Computed values

When a C atom (in C5H16NSi2; bonded to 3 H and Si; one of 5 alike) of reacted SiMe3(NHSiMe3) (split into C5H16NSi2 (on Ru) and CH3 (on Ru)) on pristine RuAl (110) facet (coverage 1.00 per nm²) is calculated with r2SCAN ΔSCF on r2SCAN+rVV10 geometries (remark: not checked against measurements; other products may be lower), the core-level C 1s binding-energy shift (relative to C bonded to 3 H and Si in gaseous SiMe3(NHSiMe3), after adding the adsorbate-free surface's work function) is -0.72 eV.
When a C atom (bonded to H, O and 2 C) of intact adsorbed iPrOH on uncovered (111) face of platinum (coverage 0.94 per nm²) is calculated with r2SCAN ΔSCF on r2SCAN+rVV10 geometries (remark: not checked against measurements), the core-level C 1s binding-energy shift (relative to C bonded to H, O and 2 C in gaseous iPrOH, after adding the adsorbate-free surface's work function) is -0.77 eV, the initial-state part of the C 1s shift (relative to C bonded to H, O and 2 C in gaseous iPrOH, after adding the adsorbate-free surface's work function) is 1.59 eV and the final-state (screening) part of the C 1s shift (relative to C bonded to H, O and 2 C in gaseous iPrOH, after adding the adsorbate-free surface's work function) is -2.36 eV.
We ran RPBE ΔSCF on r2SCAN+rVV10 geometries on a C atom (in C4H11NSi; bonded to 2 H, N and C; one of 2 alike) of reacted SiH3(NEt2) (split into C4H11NSi (on Ir and O), OH (with O from the slab, with no bond to the surface) and H (on Ir)) on Ir(111), with a quarter layer of O in fcc hollows (2×2) (coverage 0.98 per nm²) (remark: not checked against measurements; other products may be lower) and found that its core-level C 1s binding-energy shift (relative to C bonded to 2 H, N and C in gaseous SiH3(NEt2), after adding the adsorbate-free surface's work function) is -0.88 eV.
We ran r2SCAN ΔSCF on r2SCAN+rVV10 geometries on a C atom (in a molecule with no bond to the surface; bonded to H, 2 C and Ru; one of 5 alike) of intact adsorbed RuCpEt(CO)2 on amorphous SiO2 with a surface OH density of 4.1 nm⁻² (coverage 0.69 per nm²) (remark: not checked against measurements; one small patch, and a learned potential made the glass; the surface is metastable, as it has a lower form) and found that its core-level C 1s binding-energy shift (relative to C bonded to H, 2 C and Ru in gaseous RuCpEt(CO)2) is -0.54 eV and its initial-state part of the C 1s shift (relative to C bonded to H, 2 C and Ru in gaseous RuCpEt(CO)2) is 0.11 eV.
We ran r2SCAN ΔSCF on r2SCAN+rVV10 geometries on a C atom (bonded to 2 C and N) of intact adsorbed aniline on clean α-Al2O3(1-102) slab (coverage 0.82 per nm²) (remark: not checked against measurements) and found that its C 1s XPS chemical shift with respect to aniline in the gas phase (C bonded to N and 2 C) is 0.20 eV, its initial-state part of the C 1s shift (relative to C bonded to N and 2 C in gaseous aniline) is 1.30 eV and its final-state (screening) part of the C 1s shift (relative to C bonded to N and 2 C in gaseous aniline) is -1.10 eV.
We ran r2SCAN ΔSCF on r2SCAN+rVV10 geometries on a C atom (bonded to 2 H, C and Al; one of 2 alike) of intact adsorbed AlEt3 on beta-Si3N4 (0001) (clean surface) (coverage 0.67 per nm²) (remark: not checked against measurements; the surface is metastable, as it has a lower form; at best metastable, as a reacted form is lower) and found that its binding-energy shift ΔE_B of the C 1s level relative to C with 2 H, C and Al as neighbors in gaseous Et3Al is 0.14 eV, its initial-state contribution to the C 1s core-level shift relative to C bonded to 2 H, C and Al in gaseous AlEt3 is 1.29 eV and its ΔE_FS, final-state C 1s shift relative to C with 2 H, C and Al neighbours in free triethylaluminium is -1.15 eV.
When a C atom (bonded to 3 H and C; one of 2 alike) of intact adsorbed iPrOH on bare GaN(10-10) (coverage 1.01 per nm²) is calculated with PBEsol ΔSCF on r2SCAN+rVV10 geometries (remark: not checked against measurements; at best metastable, as a reacted form is lower), the C 1s BE shift relative to C bonded to 3 H and C in isolated gas-phase IPA, 2-atom average is -0.71 eV.
When a C atom (bonded to H, 2 C and Ru; one of 4 alike) of intact adsorbed tricarbonyl(1,3-cyclohexadiene)ruthenium on hydroxylated monoclinic ZrO2(-111), with 4.5 bridging OH per nm² (coverage 0.75 per nm²) is calculated with PBEsol ΔSCF on r2SCAN+rVV10 geometries (remark: not checked against measurements), the core-level C 1s binding-energy shift (relative to C bonded to H, 2 C and Ru in gaseous Ru(chd)(CO)3, a mean over 4 such atoms) is -0.85 eV.
We ran r2SCAN ΔSCF on r2SCAN+rVV10 geometries on a C atom (bonded to H, 2 C and Ru; one of 7 alike) of intact adsorbed Ru(EtCp)2 on pristine AlN (10-10) facet (coverage 0.59 per nm²) (remark: not checked against measurements; partly dissociated, with a bond stretched by over 18%) and found that its core-level C 1s binding-energy shift (relative to C bonded to H, 2 C and Ru in gaseous Ru(EtCp)2, a mean over 7 such atoms) is -0.45 eV, its initial-state part of the C 1s shift (relative to C bonded to H, 2 C and Ru in gaseous Ru(EtCp)2, a mean over 7 such atoms) is 0.57 eV and its final-state (screening) part of the C 1s shift (relative to C bonded to H, 2 C and Ru in gaseous Ru(EtCp)2, a mean over 7 such atoms) is -1.02 eV.
We ran r2SCAN ΔSCF on r2SCAN+rVV10 geometries on a C atom (in C2H5S; bonded to 3 H and C) of reacted EtSH (split into C2H5S (on Zn) and H2O (with OH from the slab, with no bond to the surface)) on hydroxylated wurtzite ZnO(10-10) with 3.0 on-top OH, 3.0 μ-OH and 3.0 H2O per square nanometre (coverage 0.75 per nm²) (remark: not checked against measurements; other products may be lower) and found that its C 1s ΔBE vs. C bonded to 3 H and C in EtSH gas is -1.64 eV, its initial-state part of the C 1s shift (relative to C bonded to 3 H and C in gaseous EtSH) is -0.33 eV and its final-state (screening) part of the C 1s shift (relative to C bonded to 3 H and C in gaseous EtSH) is -1.31 eV.
When a C atom (in C2H4; bonded to 2 H and C, and to Cu of the surface; one of 2 alike) of the adsorbed product of the step Et* → CH2=CH2* + H* (earlier: Et is adsorbed alone) on bare Cu(111) (coverage 1.14 per nm²) is calculated with PBEsol ΔSCF on r2SCAN+rVV10 geometries (remark: not checked against measurements; the product may have lower forms), the C 1s binding energy shift with respect to C bound to 3 H and another C in gaseous C2H6 (adsorbate-free surface's work function added) is -1.80 eV.
When a C atom (bonded to 3 H and N; one of 6 alike) of intact adsorbed HfCp(NMe2)3 on clean monoclinic HfO2(001) surface (coverage 0.95 per nm²) is calculated with HSE06 ΔSCF on r2SCAN+rVV10 geometries (remark: not checked against measurements; the surface is metastable, as it has a lower form; partly dissociated, with a bond stretched by over 18%; a bond of the surface opens), the ΔE_B(C 1s) relative to C bound to one N and 3 H in gaseous (C5H5)Hf[N(CH3)2]3 is -0.26 eV.
When a C atom (bonded to 1 C at 1.55 Å and 3 Si at 1.89 to 1.94 Å; bonded to the added C; 1.3 Å into the 4H-SiC from the interface) at C on Si's site (charge -1; spin moment 1 μB; 2.3 Å into the 4H-SiC from the interface) in a stack of SiO2/4H-SiC(1-100) is calculated with r2SCAN ΔSCF on HSE06 geometries (remark: atoms' shifts narrowly missed their lab check; one small model of the interface; the mean of any spin-split line), the C 1s CLS vs. the same atom with the defect absent is 0.15 eV.
We ran HSE06 ΔSCF on r2SCAN+rVV10 geometries on a C atom (bonded to 2 H, N and C; C-N 1.46 Å, C-C 1.53 Å; one of 2 alike) of intact adsorbed Hf(NEtMe)4 on unpassivated silicon (100) in the p(2×2) tilted-dimer structure (coverage 0.42 per nm²) (remark: not checked against measurements) and found that its ΔBE(C 1s) vs. gas-phase TEMAHf (reference C bonded to 2 H, N and C) is -0.28 eV.
We ran PBEsol ΔSCF on r2SCAN+rVV10 geometries on a C atom (bonded to 3 H and C; C-C 1.51 Å) of intact adsorbed Hf(NEtMe)4 on Ru(0001), with a quarter layer of O in hcp hollows (2×2) (coverage 0.57 per nm²) (remark: not checked against measurements) and found that its core-level C 1s binding-energy shift (relative to C bonded to 3 H and C in gaseous Hf(NEtMe)4, after adding the adsorbate-free surface's work function) is -0.28 eV.
When a C atom (bonded to H, 2 C and Co; one of 5 alike) of intact adsorbed CoCp(CO)2 on clean anatase-TiO2(101) slab (coverage 0.86 per nm²) is calculated with HSE06 ΔSCF on r2SCAN+rVV10 geometries (remark: not checked against measurements), the core-level C 1s binding-energy shift (relative to C bonded to H, 2 C and Co in gaseous CoCp(CO)2) is -0.40 eV.